Simulation summary

Sr$_5$Si$_3$ in contact with SiGe(110) / r2SCAN with HSE06 band edges / Schottky barrier height for electrons: 0.77 eV / Schottky barrier height for holes: 0.26 eV
Pb(111) in contact with BeO(10$\bar{1}$0) / r2SCAN+rVV10 with HSE06 band edges / Schottky barrier height for electrons: 4.79 eV
TiSb in contact with AlN(0001) / r2SCAN with HSE06 band edges (remark: this method failed its lab check) / Schottky barrier height for electrons: 1.94 eV / Schottky barrier height for holes: 3.67 eV
NbTe$_4$(110) [P4/mcc]/CsAgO(110) [I4/m] interface / r2SCAN+rVV10 with HSE06 band edges (remark: this method failed a lab check: a barrier's change between two metals on one substrate) / Schottky barrier height for electrons: 1.97 eV / Schottky barrier height for holes: 0.76 eV